DFT results

Crystal, Symmetry, Functional, Result
Mo2AuCO2, P-6m2, DFT-r2SCAN, net magnetic moment 0.0 μB/atom
TaMg2N3, C2/c, DFT-r2SCAN, density 6.14 g/cm³; energy above competing phases -203 meV/atom; cohesive energy 5.61 eV/atom